DFT results

| crystal | case | functional | remark | ground-state QTAIM charge of Cl [e] | q_Bader(Cl) with the core hole (hole charge included) [e] | adsorbate's uptake of Bader electrons in response to core ionisation (overstates the charge transfer) |
|---|---|---|---|---|---|---|
| pristine Co(0001) | Cl atom (bonded to 3 Co of the surface) of the adsorbed product of the step HfCl4 → HfCl3* + Cl*, at a coverage of 1.19/nm² | r2SCAN on r2SCAN+rVV10 geometries | the product may have lower forms | -0.55 | -0.04 | 0.58 |
| hydrogen-passivated Si(111) surface with one H per outermost Si atom | Cl atom (in Cl3Hf; bonded to Hf; one of 3 alike) of the adsorbed product of the step Si-H* + HfCl4 → Si-HfCl3* + HCl, at a coverage of 0.87/nm² | r2SCAN on r2SCAN+rVV10 geometries | the product may have lower forms | -0.58 | 0.10 | 0.31 |